Computed values

compound & case & method & remark & result \\
\hline
amorphous multicomponent oxide with In, Ga and Zn cations in a mole ratio of 5:1:3 & In atom (bonded to 5 O; to 4 O without the defect; 2.91 Å from the defect) at interstitial H (charge +1; as a hydroxyl; nearest metals Zn at 2.6 Å, In at 2.8 Å, Zn at 2.8 Å, In at 2.9 Å and Ga at 3.0 Å) & LAK on r2SCAN geometries & such values missed their lab check, which had only other elements; a learned potential made the glass; includes a lasting rearrangement of the glass; the sign means little, as η is near 1 & ¹¹⁵In nuclear quadrupole coupling constant (C_Q) 173 MHz \\
free-standing h-BN monolayer with one B vacancy and one C atom on its surface & at its landing site & RPBE-D3(0) on r2SCAN+rVV10 geometries & - & total spin magnetic moment 1 μB \\
elementary step SiH₂F* + * → SiHF* + H* on W(110) & - & harmonic transition-state theory on RPBE//rev-vdW-DF2 & - & 300 °C reverse rate constant per site at unit coverages, log10(k/s⁻¹) 8.9 \\
lanthanum-doped wurtzite GaN (16.7% of cation sites) & (0001) epitaxial film, -2% biaxial strain, alloy modeled by one Ga₄₀La₈N₄₈ SQS & r2SCAN+rVV10 & - & effective coordination number (ECN) of Ga 4.0; average bond length of Ga 1.949 Å; effective coordination number (ECN) of La 4.0; average bond length of La 2.329 Å; effective coordination number (ECN) of N 3.5; average bond length of N 1.961 Å \\
OH* + * → H* + O* on Si-terminated NbSi₂(101̄2), with * a surface site & - & harmonic transition-state theory on RPBE//rev-vdW-DF2 & - & log10(kf/s⁻¹) at 200 °C 4.5; log10(kf/s⁻¹) at 300 °C 6.0; log10(kf/s⁻¹) at 400 °C 7.1 \\
SiHBr₃* on tetragonal MoSi₂(110) (Mo/Si termination) & - & RPBE//rev-vdW-DF2 & the same calculation in rev-vdW-DF2 missed its lab check & Ead (negative = bound) -0.92 eV; formation energy taking HBr(g), SiH₄(g) and H₂(g) as reference states -2.98 eV \\
initially bare TiN(100), after replacing 2.8 N per nm² by 3 F each & removal of one surface atom as NF3(g), 0.71 nm² cell & r2SCAN+rVV10 & not checked against measurements; a rebuilt layer, which a real surface needn't reach; an upper bound & ΔE_removal at the most favorable site found, with any ligands drawn from the surface 18.58 eV \\
unimolecular decomposition PtOF₂⁻ → F⁻ + PtOF in vacuum & - & ωB97M-V//ωB97X-D3(BJ) & not checked against measurements; a ground state's spin is unsure & reaction energy for dissociation at 0 K 3.07 eV \\